{"formula": "Ru5Rh", "sg": "P-3m1", "case": "-1.2% biaxial strain in the (0001) plane", "xc": "PET-OMat-S (machine-learned potential)", "volume [Å³/atom]": 13.6}
{"formula": "cubic Ni4TiSiO8", "sg": "F-43m, no. 216", "case": "+0.8% uniaxial deformation along [001]", "xc": "SevenNet-l3i5 (machine-learned potential)", "volume [Å³/atom]": 10.2}
{"formula": "orthorhombic GaAlAsBi", "sg": "Pmm2, no. 25", "xc": "PET-OMAD-S (machine-learned potential)", "volume [Å³/atom]": 27.0}
{"formula": "cubic Ti2CoSi", "sg": "F-43m, no. 216", "case": "under biaxial strain of +2% in the (001) plane", "xc": "MACE-MPA-0 (machine-learned potential)", "volume [Å³/atom]": 13.7}
{"formula": "monoclinic Ti3NbO8", "sg": "P2/m, no. 10", "case": "under biaxial strain of +1.5% in the (100) plane", "xc": "rVV10", "volume [Å³/atom]": 11.2}
{"formula": "trigonal MgCd3Sn2O6", "sg": "P3m1, no. 156", "xc": "WC", "volume [Å³/atom]": 16.5}
{"formula": "tetragonal Pb3Hf2TiO9", "sg": "P4/mmm, no. 123", "case": "4 GPa", "xc": "MACE-MPA-0 (machine-learned potential)", "volume [Å³/atom]": 13.5}
{"formula": "BaAl2HfO6", "sg": "R32", "xc": "PBE", "volume [Å³/atom]": 11.2}
{"formula": "orthorhombic Al4P2AsSb", "sg": "Pmm2, no. 25", "case": "+1% uniaxial deformation along [010]", "xc": "PBE+D3", "volume [Å³/atom]": 23.4}
{"formula": "hexagonal Ni2Ga", "sg": "P6_3/mmc, no. 194", "xc": "PBEsol", "volume [Å³/atom]": 11.5}
{"formula": "trigonal CaTiMoO6", "sg": "P312, no. 149", "xc": "PBEsol", "volume [Å³/atom]": 12.5}
{"formula": "Ga2SeS", "sg": "Pmn21", "case": "at 2 GPa", "xc": "PET-OMat-S (machine-learned potential)", "volume [Å³/atom]": 22.4}